Calculated properties

formula, symmetry, case, functional, remark, result
Mg2HgSe3(010) surface, "Cc, monoclinic", t_film = 6.4 Å, DFT-LDA, doubtful: it includes the strain energy of another functional's geometry, specific surface energy 0.5 J m⁻²
bismuth disulfide, "C2/m, monoclinic", "Sb atom occupying a Bi lattice site (site 1 of 2), substitution level 1/12", DFT-LDA, doubtful: it includes the strain energy of another functional's geometry, substitution energy 0.3 eV
Ti3VC2P2, "P3m1, trigonal", "neutral C-site vacancy (next to 6 Ti), 32-atom host supercell, chemical potentials taken from the elemental phases", GGA-PBEsol, -, formation energy E_f 2.4 eV
NaNb3O8, Ibam, "Ti substituting for Nb (8-fold site), 1 in 6", GGA-PBEsol, doubtful, net magnetic moment of the simulation cell (spin only) 0.254 μ_B; maximum spin magnetic moment on a single atom 0.023 μ_B
Ba2NiGe, R3m, "neutral Ge vacancy, 28-atom cell", optPBE-vdW, -, average DOS within approximately ±0.4 eV of the Fermi level 0.910 states/eV per atom
In2Al5P4As3, "R3m, rhombohedral", "neutral In-site vacancy (site 2 of 2), 42-atom supercell", r2SCAN meta-GGA, -, maximum spin magnetic moment on a single atom 0.443 μ_B
La4YSe5, "I4/mmm, tetragonal", -, vdW-DF2, -, average DOS within approximately ±0.2 eV of the Fermi level 0.681 states/eV per atom
Ti3SiO8, "Cm, monoclinic", -, B3PW91, -, calculated largest Eg near the Fermi energy 4.645 eV; calculated HOMO-LUMO gap 4.645 eV
IrGe4, "P3121, trigonal", "Ru atom occupying an Ir lattice site, substitution level 1/6", MS0, doubtful: it includes the strain energy of another functional's geometry, substitution energy 0.4 eV
WMo6, "I4/mmm, tetragonal", -, HSE06 hybrid DFT, -, calculated energy band gap 0.0 eV
ZrNiB4, "Cmmm, orthorhombic", -, r2SCAN meta-GGA, -, average DOS within approximately ±0.4 eV of the Fermi level 0.293 states/eV per atom
BiInSb6Te12, "P1, triclinic", "neutral Sb-site vacancy (site 1 of 6), 40-atom supercell", r2SCAN+D3(BJ), -, average displacement of first-nearest-neighbor atoms away from the defect site -0.061 Å; maximum change in position of a host atom 0.264 Å
MgCuInTe3, "Cm, monoclinic", -, PET-OMat-S (machine-learned potential), -, ΔEf -0.5 eV atom⁻¹
NbRu5Si4(110) surface, "P4/mmm, tetragonal", t_film = 8.2 Å, PET-OMAD-S (machine-learned potential), -, specific surface energy 2.2 J m⁻²
Mg2In9Ga, P4/mmm, "neutral In interstitial, 24-atom cell, from the pure elements", r2SCAN meta-GGA, -, formation energy E_f 0.1 eV
MoCo3Si4, "R3, rhombohedral", -, SG4, -, average DOS within approximately ±0.4 eV of the Fermi level 0.751 states/eV per atom
La2AuCu(110) surface, "Pmn21, orthorhombic", t_film = 7.9 Å, DFT-LDA, -, workfunction 3.2 eV
ThFeH6, R-3m, "Lu substituting for Th, 1 in 4", r2SCAN meta-GGA, -, net magnetic moment of the simulation cell (spin only) 1 μ_B; maximum spin magnetic moment on a single atom 0.433 μ_B
BaWFeP2, "I-4m2, tetragonal", -, PET-OMat-S (machine-learned potential), -, lowest optical phonon frequency at Γ (imaginary shown as negative) 76.78 1/cm
TaCu2Co3Al3, "Amm2, orthorhombic", -, GGA-PBEsol, doubtful: the cell and its end members may not have kept one structure, alloy formation enthalpy from the P-62m parent compounds CuCoAl and TaCoAl 13.10 meV/atom
Au2Cu3In(10-10) surface, "P-62m, hexagonal", t_film = 17.0 Å, optPBE-vdW, doubtful: it includes the strain energy of another functional's geometry, specific surface energy 0.8 J m⁻²
Y3FeAg(010) surface, "P21/m, monoclinic", t_film = 5.7 Å, GGA-PBEsol, -, workfunction 3.0 eV
Nb5Si2P, "Fmmm, orthorhombic", -, r2SCAN meta-GGA, -, cell parameter a 9.242 Å; b 9.245 Å; unit-cell parameter c 11.85 Å
NiAl5(110) surface, "P4/mmm, tetragonal", t_film = 7.9 Å, DFT-LDA, -, workfunction 4.4 eV
Y6PdBi2, P-62m, -, GGA-PBEsol, -, average DOS within approximately ±0.2 eV of the Fermi level 1.464 states/eV per atom; arithmetic mean of the Voigt and Reuss shear moduli 32.41 GPa; Young's modulus (Voigt–Reuss–Hill average) 82.85 GPa; C11 102.3 GPa; C12 47.09 GPa; C13 42.41 GPa
barium hexafluorotitanate, -, "(11-20)-oriented film, around 7 angstroms thick, outermost fluorine swapped out for bromine", HSE06 hybrid DFT, -, electron affinity χ 4.8 eV
Sr2Ag(110) surface, "C2/m, monoclinic", t_film = 12.0 Å, r2SCAN meta-GGA, -, specific surface energy 0.6 J m⁻²
MgLa2GeO6, R-3, "C substituting for O, 8.33% C", HSE06 hybrid DFT, -, cell parameter a 5.495 Å; unit-cell parameter c 13.70 Å; average distance from the impurity site to the 2 nearest atoms 2.084 Å; relative change in mean atomic volume 3.060 %
BC2V6, "R-3, rhombohedral", -, r2SCAN meta-GGA, -, average DOS within approximately ±0.4 eV of the Fermi level 0.667 states/eV per atom; alloy formation enthalpy from the P-3m1 parent compounds CV2 and BV2 2.402 meV/atom
BaMgPt2Zn, I-4m2, "Au substituting for Pt, 1 in 10", GAM, -, average DOS within approximately ±0.4 eV of the Fermi level 0.369 states/eV per atom
AgCu2Al2, "P4/mbm, tetragonal", -, BLYP, -, average DOS within approximately ±0.4 eV of the Fermi level 0.260 states/eV per atom
Mg4Pt2PdAg, "R-3m, rhombohedral", -, r2SCAN meta-GGA, -, cell parameter a 4.494 Å; unit-cell parameter c 22.05 Å; crystal density 9.063 g/cm3; mean distance to the closest neighbouring atom 2.722 Å; minimum interatomic distance 2.705 Å